r2SCAN and r2SCAN+rVV10 predicts that Ge4SiS6 [#9] has a static dielectric constant κ of 13. HSE06 hybrid DFT predicts that CdZnSeS [#156] has an optical dielectric constant of 5.64, a refraction index of 2.37, a birefringence Δn of 0.052, a normal-incidence reflectivity from ε_∞ of 0.166 and an optical polarizability of 13.9 Å³ per formula unit.